Simulation summary

1. Cr1 N2 Zn1 (Pna21): DFT-r2SCAN mean on site force constant (Zn) 136 N/m, mean on site force constant (Cr) 354 N/m, mean on site force constant (N) 232 N/m